First-principles data

According to SCAN, Pb substituting for Sb (site 3 of 4) in a sheet of Ge1 Sb4 Sn1 Te8 (25% Pb substitution) has a calculated widest DOS gap near the Fermi level E$_{F}$ of 0.425 eV and a calculated energy gap between occupied and unoccupied states of 0.000 eV.